Simulation summary

compound	symmetry	system	theory	remark	result
BiSbTe3	P2/m	B on Sb's site, an ordered alloy, with the pure elements as reservoirs	rev-vdW-DF2 with HSE06 band edges	an unsure finite-size correction; not checked against measurements	defect formation enthalpy with the Fermi energy at midgap 2.10 eV; favoured charge state with the Fermi energy at the middle of the band gap 0.00 e
O vacancy with added H near the amorphous HfO2/amorphous Al2O3 interface	-	0.1 Å into the amorphous Al2O3 from interface 1	HSE	one site in one model; not checked against measurements	E_bind of H (isolated-atom reference, positive = stable against loss of the atom), same charge +1 with and without the atom 3.65 eV; E_bind of H (isolated-atom reference, positive = stable against loss of the atom), same charge 0 with and without the atom 2.04 eV; hydrogen binding energy (positive when bound, relative to the free atom) for EF at the bottom of the conduction band of amorphous HfO2 3.17 eV
PF3-precovered (1.8 nm⁻²), Si-terminated CoSi2(111) with adsorbed SiCl4	-	1.12 nm² cell	rev-vdW-DF2	-	largest Cl-Si bond length inside the adsorbate 2.04 Å
Ge	P6_3/mmc	hexagonal-diamond structure, in tension along [0001], other stresses relaxed	r²SCAN	-	ρv² of the slowest elastic wave at 15% elongation 14.2 GPa
adsorbed cyclo-CH(O)CHCH2CH2CHCH on the (100) surface of rhodium	-	-	r²SCAN+rVV10//rev-vdW-DF2	the same calculation in rev-vdW-DF2 missed its lab check	energy of formation from H2O(g), CH4(g) and H2(g) 5.15 eV
polar o-phase (Pca21) Hf0.5Zr0.5O2 (111) layer between two grounded Ir (111) contacts	-	6 cation planes thick, ordered alloy, fcc Ir strained to fit the film, abrupt single-domain model, polarization counted from cubic fluorite, with 1/2 O removed and 1/2 F added for each outermost cation at its top interface, polarized away from the top interface	RPBE on r²SCAN+rVV10 geometries	not checked against measurements; includes any change in the interface's reconstruction	energy change from the stoichiometric interface (relative to O2 and F2 at 0 K, uncorrected) -0.47 eV per O replaced
the aqueous cleavage of the Si-Si bond of SiF2-Si on an edge of a ten-atom cage cut from silicon and capped with H, as on a (100) face (a cluster model of silicon) by HF with H3O⁺	-	3 further explicit waters, etchant at 1 mol/L, its parts already together, an alternative to the lowest path found, associative path	PBE0-D3(BJ)/SMD//B3LYP-D4	this method missed its lab check	largest free energy barrier at 25 °C measured from the reactants or any preceding minimum 105.2 kJ/mol
pristine (110) facet of Nb	-	ordered monolayer of the phosphonic acid C4H11O3P (R-PO(OH)2 → RPO3H* + ½ H2, R = butyl), 4.34 molecules per nm², 1 per cell	rev-vdW-DF2	this kind of calculation missed its lab check	molecular layer thickness, taken as the vertical distance from the uncoated surface's top atom to the layer's top atom, H not counted 7.2 Å
TMS-functionalized α-cristobalite SiO2(101) with 2.4 O-TMS and 2.4 OH per nm²	-	C atom (in a molecule with no bond to the surface; bonded to H, O and C) of intact adsorbed butanal, coverage 0.61 per nm²	r²SCAN ΔSCF on r²SCAN+rVV10 geometries	its lab check passed, but had no case like this; one of several forms of this termination; at best metastable, as a reacted form is lower; less sure, as electrons probably drifted into a level that the hole pulls down	binding energy Eb of the carbon 1s level with respect to the vacuum level of the surface without adsorbates (calibrated to one measured line) 292.77 eV
Si0.5Ge0.5(100)-(2×1) slab whose dimer atoms each carry one Cl	-	Si atom (in H8NSi3; bonded to 2 H and N, and to Cl of the surface) of reacted trisilylamine (split into ClH8NSi3 (with Cl from the slab, with no bond to the surface) and H (on Ge)), coverage 0.82 per nm²	HSE06 ΔSCF on r²SCAN+rVV10 geometries	not checked against measurements; one random arrangement of the alloy; other products may be lower	chemical shift of the silicon 2p3/2 binding energy relative to silicon bound to 3 H and N in SiH3(NSi2H6) vapour 0.07 eV
regular Si-N bond near the Si3N4/Si(001) interface	-	0.5 Å into the Si from interface 1, total charge 0, reaction: among the atoms of Si-N + HF, a step that breaks F-H and forms Si-F and N-H	HISS	one path at one site in one model; a more direct path may be much lower; not checked against measurements	forward barrier height 0.60 eV; Ea,rev 0.75 eV
GaN	P6_3mc	periodically ordered alloy containing 1 Mg_Ga per 8 Ga lattice sites, wurtzite structure, neutral Ga7MgN8 cell of symmetry P3m1, in tension along [0001], other stresses relaxed	GGA-PBEsol	-	tensile stress (true) at 14% extension 31.4 GPa; tensile stress (true) at 15% extension 31.3 GPa; tensile stress (true) at 15.6% extension 30.5 GPa; tensile stress (true) at 16.2% extension 23.3 GPa
bare Ta(110)	-	ordered monolayer of the thiol C12H10S (R-SH → RS* + ½ H2, R = biphenyl-4-yl), 4.35 molecules per nm², 2 per cell	optB88-vdW on rev-vdW-DF2 geometries	this kind of calculation missed its lab check; such changes were mostly too negative; noisy by about 0.05 eV	ΔWF upon coating -1.91 eV
wurtzite ZnO	P63mc	Ag on Zn's site next to Li on Zn's site, charge -1, spin 1/2, about Cs symmetry, nucleus: O with 3 Zn at 1.93 to 1.97 Å and 1 Ag at 2.09 Å, 2.09 Å from the atom with the most spin	r²SCAN on HSE06 geometries	in a test radical the isotropic part was over 25% off the all-electron value	¹⁷O isotropic hyperfine coupling constant -20.2 MHz; axial component of the ¹⁷O hyperfine tensor, (A∥ − A_iso)/2 -18.8 MHz
Si–Si bond cleavage by water in the Si cluster model SiH(SiH3)2-SiH3 in the aqueous phase	-	2 further explicit waters, in pure water, direct path with no adduct	ωB97M-V/C-PCM//B3LYP-D4	this method missed its lab check; the change with temperature is unreliable	per-bond log10 TST rate (rate in s⁻¹) in water alone at T = 80 °C -12.4; per-bond log10 TST rate (rate in s⁻¹) in water alone at T = 160 °C -9.1
oxygen-assisted abstraction H2O2* + O* → OOH* + OH* on Mo(110) precovered with 10.7 O per nm²	-	1.12 nm² cell	harmonic transition-state theory on optB88-vdW//rev-vdW-DF2	the same calculation in rev-vdW-DF2 missed its lab check on clean surfaces' barriers; an adsorbed state may be short-lived; the layer has a lower arrangement that the search missed; the layer rearranges into a higher form than its reference, and a lower one may exist; only an estimate, as no saddle converged	200 °C forward rate constant per site at unit coverages, log10(k/s⁻¹) 8.0; 300 °C forward rate constant per site at unit coverages, log10(k/s⁻¹) 8.8; 400 °C forward rate constant per site at unit coverages, log10(k/s⁻¹) 9.4
amorphous multicomponent oxide with In, Ga and Zn cations in a mole ratio of 5:1:6	-	Zn atom (bonded to 4 O; 3.11 Å from the defect) at an O vacancy holding one H (charge +1; as H on metal; the missing O was bonded to 2 In and 1 Ga; nearest metals Ga at 1.8 Å, In at 2.5 Å, In at 2.5 Å, Zn at 3.2 Å and In at 3.6 Å)	r²SCAN	such values missed their lab check; a learned potential made the glass	⁶⁷Zn NQCC (C_Q) 26.5 MHz; ηQ 0.31
reaction Ni(acac)2(g) → Ni(s) + 9/2 C(s) + 2 CO2(g) + 7/2 CH4(g)	-	acac: acetylacetonate	rev-vdW-DF2	this method missed its lab check, putting depositions too far uphill	electronic reaction energy ΔEr -2.75 eV; free energy of reaction, ΔGr, at 200 °C and a partial pressure of 1 bar for each gas -5.83 eV; free energy of reaction, ΔGr, at 300 °C and a partial pressure of 1 bar for each gas -6.41 eV; free energy of reaction, ΔGr, at 400 °C and a partial pressure of 1 bar for each gas -6.97 eV
[RuO2(H2PO4)(OH)(H2O)] in aqueous solution	-	trigonal bipyramidal, singlet, ligand bound by 1 phosphoryl O, protonated at phosphoryl O ×2; ligand, in any protonation state: phosphate	B3LYP-D4/C-PCM with no outer waters	a closed shell was kept, though an open one is lower	highest normal-mode frequency (harmonic) 3772 1/cm
amorphous multicomponent oxide with In, Ga and Zn cations in a mole ratio of 3:1:1	-	In atom (bonded to 4 O at 2.01 to 2.08 Å), defect-free, quenched sample 8	LAK on r²SCAN geometries	such values missed their lab check, which had only other elements; a learned potential made the glass	C_Q(¹¹⁵In) -138 MHz
V_N–2F complex near the Al2O3/GaN(0001) interface	-	1.5 Å into the GaN from interface 1, the Ga face, (0001), of GaN against Al2O3	HISS	one site in one model; the defect moves or rebonds away from this site; includes a wider rearrangement of the stack; a lower state of another sort isn't counted; not checked against measurements	energy released on binding 2 free F atoms, EF = E_VBM of GaN 4.79 eV
InP (F-43m) with Hg on 1.56% of the In sites (3.1×10²⁰ cm⁻³)	-	periodic array of neutral dopants, at the undoped r2SCAN+rVV10 lattice, no spin-orbit coupling	TASK on r²SCAN geometries	not checked against measurements	calculated Eg (undoped host) 1.814 eV
zinc- and titanium-codoped wurtzite AlN, with 8.33% and 8.33% of cation sites occupied, respectively	-	(0001) film at 0% biaxial strain, one quasi-random Al40Zn4Ti4N48 cell, uniform polarization reversal through the layered hexagonal structure	GGA-PBEsol	the same calculation in r2SCAN+rVV10 missed its lab check; real films switch at far lower fields	intrinsic coercive field from the maximum slope of the switching path, forward 28.6 MV/cm; homogeneous-switching coercive field from the path's steepest slope, backward 27.8 MV/cm
pristine (-111) facet of m-ZrO2	-	F atom (bonded to Cl, and to Zr of the surface; one of 2 alike) of intact adsorbed ClF3, coverage 0.75 per nm²	r²SCAN ΔSCF on r²SCAN+rVV10 geometries	not checked against measurements; at best metastable, as a reacted form is lower; less sure, as electrons probably drifted into a level that the hole pulls down	F 1s core-level shift vs. gas-phase ClF3 (F bonded to Cl, F–Cl bond length 1.71 Å) -2.57 eV; final-state (screening) part of the F 1s shift (relative to F bonded to Cl in gaseous ClF3, F-Cl 1.71 Å) -2.31 eV
La,H-codoped t-Hf0.5Zr0.5O2 (P42/nmc) with 6.25% La on the cation sublattice and 3.12% H on the anion sublattice	-	stress-free, one quasi-random Hf15Zr15La2O62H2 cell	DFT-LDA	not checked against measurements	ε∞ (mean) 5.41
the reaction Si2H6* + Br* → SiH3SiH2* + HBr* on Si-terminated tetragonal MoSi2(112) precovered with 6.5 Br per nm²	-	1.24 nm² cell	rev-vdW-DF2	the layer has a lower arrangement that the search missed; the barrier may be too high, as the path starts above the reactants' lowest state; the surface itself rearranges; the layer rearranges into a higher form than its reference, and a lower one may exist	r(Si···H) of the scissile bond in the transition structure 1.88 Å; r(H···Br) of the newly forming bond in the transition structure 1.71 Å; ν_imag of the transition state (magnitude, slab frozen) 531 1/cm; transition-state net Bader charge of the adsorbate -0.12 e; ZPE difference between transition state and initial state -0.10 eV
thermal ALD of NiAl on Al-terminated NiAl(100) from Ni(iPr-dad)2, then AlH3(N(CH3)3)	-	doses: 10 Pa for 2 s then 100 Pa for 10 s, with 5 s purges, iPr-dad: 1,4-diisopropyl-1,4-diazabutadiene	a mean-field microkinetic model on optB88-vdW//rev-vdW-DF2 (worse than guessing on published processes)	this model missed its lab check; the model has no sink for the precursor's carbon, so any that stays limits growth; the cycles deposit an excess of the co-reactant's metal, with solid AlN favoured; the co-reactant alone keeps depositing its own metal	net Al growth per cycle at 400 °C 1.1e+07 atoms/nm²; net Ni growth per cycle at 400 °C 0.037 atoms/nm²
Zn-precovered Ru(0001) (15.7 Zn per nm²) with adsorbed RuCl2(CO)3	-	1.59 nm² cell	r²SCAN+rVV10//rev-vdW-DF2	the same calculation in rev-vdW-DF2 missed its lab check on clean surfaces; it may split as it lands; an adsorbed state may be short-lived; the clean surface's cell may differ in width	adsorption energy penalty vs. the clean surface (positive = weaker binding) 2.70 eV
β-Si3N4(0001) with NH2 and NH coverages of 6.0 and 6.0 nm⁻²	-	band of the twist of NH2 bonded to Hf and Si (mixed with the rock of NH2 bonded to Hf and Si; the lower in wavenumber of 2 such; one mode per cell) at the reacting site after the step N-HfCl2(NH2)* + NH3 → N-HfCl(NH2)2* + HCl (earlier: HfCl4 binds at N-H and loses Cl as HCl, then NH3 replaces the grafted group's Cl with NH2, releasing HCl), 1.5 nm² cell	r²SCAN+rVV10	such values missed their lab check in r2SCAN+rVV10; the product may have lower forms	ω_harm 939 1/cm; harmonic wavenumber with deuterium substituted for hydrogen 744 1/cm
cleavage of the Si–O bond by aqueous F⁻ in the Si(OSiH3)(OH)2-OSiH3 cluster model of SiO2	-	6 further explicit waters, etchant at 1 mol/L, associative path	ωB97M-V/SMD//B3LYP-D4	this method missed its lab check	Gibbs free energy of the reactant complex relative to the separated reactants at 25 °C 6.8 kJ/mol; Gibbs energy of activation Δ‡G for TS1 measured from the isolated reactants (formation of the Si-F bond, 25 °C) 24.7 kJ/mol; G(adduct intermediate) − G(separated reactants) at 25 °C 14.2 kJ/mol; ΔG of TS2 vs. separated reactants (Si–O cleavage, 25 °C) 58.9 kJ/mol; Gibbs free energy of the product complex relative to the separated reactants at 25 °C 19.5 kJ/mol
an As vacancy near the interface of HfO2 on GaAs(110)	-	5.0 Å into the GaAs from interface 1, the upper (110) face of GaAs against HfO2, at a site bonded to 4 Ga	HSE	one site in one model; the defect moves or rebonds away from this site; this method missed its lab check	-1/-3 trap level above the GaAs valence band edge 0.98 eV; energy from the -1/-3 defect transition level up to the GaAs CBM 0.27 eV; E(-1/-3) − EV, with EV of amorphous HfO2 4.41 eV; conduction band minimum of amorphous HfO2 minus the (-1/-3) charge transition level 1.15 eV
WC	P-6m2	In migration by the vacancy mechanism, on W's site, paired with a vacancy of W, rich limits set by the pure elements or spontaneous vacancies, ignoring other compounds	optB86b-vdW on r²SCAN geometries	the same calculation in r2SCAN missed its lab check; diffusion in real samples may be far faster	W-rich activation energy for diffusion via equilibrium vacancies 9.80 eV; C-rich activation energy for diffusion via equilibrium vacancies 9.31 eV